Computed values

Within r²SCAN, tetragonal Ba4ZnN (space group I41/a) is found to have a shortest Ba–N distance of 2.53 Å and a shortest Ba–Zn distance of 3.55 Å.

Within r²SCAN, tetragonal ScNbGe (space group I4/mmm) is found to have a distance between nearest niobium atoms of 2.75 Å, a shortest Nb–Ge distance of 2.80 Å and a shortest Sc–Ge distance of 2.82 Å.

tetragonal LiZn2GaSe4 (space group I-42m) was studied in r²SCAN, where its shortest Ga–Se distance equals 2.41 Å, its shortest Zn–Se distance equals 2.46 Å and its shortest Li–Se distance equals 2.51 Å.

hexagonal CaPt4Al6 (space group P-6m2) was studied in r²SCAN, where its shortest Pt–Al distance equals 2.52 Å and its shortest Ca–Al distance equals 3.21 Å.

Within r²SCAN, monoclinic AgVF6 (space group C2/m) is found to have a shortest V–F distance of 1.79 Å and a shortest Ag–F distance of 2.37 Å.

PdPt5Te12 (space group C2/m) was studied in r2SCAN+rVV10, where its shortest Pt–Te distance equals 2.68 Å and its shortest Pd–Te distance equals 2.71 Å.

Within r2SCAN+rVV10, rhombohedral Rb3K3HgBr8 (space group R-3m) is found to have a shortest Hg–Br distance of 2.86 Å, a shortest K–Br distance of 3.25 Å and a shortest Rb–Br distance of 3.38 Å.

Within r²SCAN, tetragonal ordered ZnGa4.5Al0.5 (space group P4/mmm) is found to have a distance between nearest zinc atoms of 2.62 Å, a distance between nearest gallium atoms of 2.67 Å and a shortest Zn–Al distance of 2.71 Å.

tetragonal AuZnIn4 (space group P4/mmm) was studied in r²SCAN, where its shortest Zn–In distance equals 2.83 Å and its shortest Au–In distance equals 2.85 Å.

Within r2SCAN+rVV10, monoclinic Ba4PtAu (space group C2/c) is found to have a shortest Ba–Pt distance of 3.06 Å and a shortest Ba–Au distance of 3.20 Å.

cubic Eu2CrSnO6 (space group Fm-3m) was studied in r2SCAN+U, where its shortest Cr–O distance equals 1.94 Å, its shortest Sn–O distance equals 2.01 Å and its shortest Eu–O distance equals 2.79 Å.

Within r²SCAN, Hf2RhIrAs2 (space group Pm) is found to have a shortest Hf–Rh distance of 2.61 Å, a shortest Rh–As distance of 2.61 Å and a shortest Ir–As distance of 2.62 Å.